Computed values

Task: estimate the r²SCAN molecular dynamics result for the recoil ejection of S from the surface of initially bare Cu(110), then modified (added S: 1.4 per nm²) (kick along the outward normal to the S atom, which has 5 S-Cu bonds to the surface and is outermost, 0.72 nm² cell at 0 K, one trajectory after a recoil of 5.627 eV).
Answer: strongest attractive force pulling the sulfur atom back towards the surface 3.10 eV/Å, vertical distance risen by S at the point of strongest force 1.14 Å, off-normal flight angle at the point of S escape 0 deg, parallel kinetic energy E_∥ of S on clearing the surface 0.00 eV, kinetic energy in the slab upon escape of the sulfur atom 0.18 eV and max. displacement in the slab as the S gets clear 0.21 Å